DFT results

[MACE-MPA-0+D3(BJ) (machine-learned potential)] Zr₂SrCaO₆ (Cmmm): lowest optical phonon at the zone centre (negative if imaginary) = -112.7 cm⁻¹
[GGA-PBE] InMg (P4/mmm), +1% biaxial strain parallel to (110): lowest optical phonon at the zone centre (negative if imaginary) = 115.1 cm⁻¹
[Stillinger-Weber (force field)] Hg6SSe3Te2 (P3m1): lowest optical phonon at the zone centre (negative if imaginary) = 20.61 cm⁻¹
[PET-OMat-S (machine-learned potential)] FeCrBAs (Pmn2₁): lowest optical phonon at the zone centre (negative if imaginary) = 120.4 cm⁻¹
[MACE-MPA-0 (machine-learned potential)] Sn₂Ge₅Si₅ (Pm): lowest optical phonon at the zone centre (negative if imaginary) = 60.63 cm⁻¹
[SevenNet-0 (machine-learned potential)] NbHfN₂ (P-6m2), -1% axial strain in the [11-20] direction: lowest optical phonon at the zone centre (negative if imaginary) = 115.0 cm⁻¹
[PBE+D3(BJ)] AuLi₃ (Fm-3m): lowest optical phonon at the zone centre (negative if imaginary) = 202.0 cm⁻¹
[PET-OMat-S (machine-learned potential)] MoSSe, nanosheet, in-plane ε_xx = ε_yy = +3%: lowest optical phonon at the zone centre (negative if imaginary) = 119.1 cm⁻¹
[r²SCAN] Li2SnF6 (P-31m), +1% uniaxial strain along [11-20]: lowest optical phonon at the zone centre (negative if imaginary) = 177.1 cm⁻¹, mean electronic relative permittivity = 2.167, long-wavelength refractive index (mean over directions) = 1.472
[r²SCAN] half-Heusler CoZrAs: lowest optical phonon at the zone centre (negative if imaginary) = 220.3 cm⁻¹
[GGA-PBEsol] tin monoxide, nanosheet, in-plane ε_xx = ε_yy = +1.6%: lowest optical phonon at the zone centre (negative if imaginary) = 94.01 cm⁻¹
[SevenNet-l3i5 (machine-learned potential)] TaRuCN (P6₃mc): lowest optical phonon at the zone centre (negative if imaginary) = -52.67 cm⁻¹